B2CTe (I-42d) by r2SCAN -> lowest optical phonon at the zone centre (negative if imaginary) 179.6 cm⁻¹
TiCoGe (P-62m), ε_biax = +3.6% in the (0001) plane by BEEF-vdW (remark: doubtful: the cells may be in different spin or electronic states, so their differences needn't come from the stated change) -> density of states within about 0.2 eV of the Fermi level 0.741 states/eV per atom, spin polarisation near the Fermi level -7.39 %, largest spin moment on one atom 0.797 μB, mean in-plane stress, positive in tension 3.062 GPa
Mg4ZnO5 (I4/mmm), at 3 GPa by HSE06 -> calculated smallest direct gap 5.646 eV
Na2AsH (I4mm) by HSE06 -> calculated smallest direct gap 1.740 eV
CaCrBr5Cl (P1) by rVV10 (remark: without LO-TO splitting) -> highest zone-center phonon 287 cm⁻¹
SrV2O6 (C2/m), +2.4% biaxial strain in the (010) plane by HSE06 -> calculated band gap 4.24 eV
SrCuBi (P63/mmc) by PBEsol -> lowest optical phonon at the zone centre (negative if imaginary) 45.08 cm⁻¹
3R-NbS2 (R3m) by r2SCAN+D3(BJ) -> lowest optical phonon at the zone centre (negative if imaginary) 219.6 cm⁻¹
Sc2Al3N5 (Imm2) by PBEsol (remark: without LO-TO splitting) -> highest zone-center phonon 745 cm⁻¹
ordered Zr1.75Ti0.25N (Imm2) by PET-OMat-S (machine-learned potential) -> formation energy -1.29 eV per atom
ordered GeZr0.5Ti0.5O4 (Cmm2) by PBEsol -> volume 10.5 Å³ per atom
EuP2O4I (P4/mmm) by MACE-MPA-0 (machine-learned potential) -> lowest optical phonon at the zone centre (negative if imaginary) -443.2 cm⁻¹
Ti3VC2N2 (R-3m) by PBEsol -> volume 9.4 Å³ per atom
LiSi2P3 (Imm2) by r2SCAN -> lowest optical phonon at the zone centre (negative if imaginary) 99.73 cm⁻¹
Ag2Cu2TiSe4 (I-42m), cell parameters taken from Ag2Cu2TiS4 by HSE06 -> lowest optical phonon at the zone centre (negative if imaginary) 26.47 cm⁻¹
ZrPt2S2Se4 (P3m1), strained +4.5% in shear between [11-20] and [1-100] by HISS (remark: doubtful) -> calculated smallest direct gap 0.943 eV
L12 TiCo3 (Pm-3m), ε_biax = +0.75% in the (001) plane by WC -> magnetic moment 0.68 μB per atom
tetragonal SiS2 (I-42d) by HSE06+BSE -> refractive index at 589 nm with excitons 2.502
Al2CTe (I-42d) by PET-OMAD-S (machine-learned potential) -> elastic constant C44 83.83 GPa, Poisson's ratio (Hill average) 0.254, longitudinal speed of sound in a polycrystal 6.221 km/s, transverse speed of sound in a polycrystal 3.574 km/s, elastic Debye temperature 446.6 K
Rb2PdF3Cl (Amm2) by HSE06 (remark: doubtful) -> hole mass (harmonic mean over directions) 2.322 m_e
KRhSe2 (R-3m) by HSE06 -> lattice constant a 3.831 Å, lattice constant c 21.48 Å, density 5.475 g/cm³, mean distance to the nearest neighbour 2.700 Å, mean distance from Se to its 3 nearest neighbours 2.519 Å
RuPdZnGa (Pmmm) by BEEF-vdW -> lowest optical phonon at the zone centre (negative if imaginary) 95.21 cm⁻¹
SnSiGe2 (Pm), +1% uniaxial strain along [010] by PBEsol+SOC -> density of states within about 0.2 eV of the Fermi level 0.043 states/eV per atom
ordered Sn0.25Si0.75 (Cmcm), ε_biax = -1% in the (001) plane by HSE06 -> calculated band gap 0.00 eV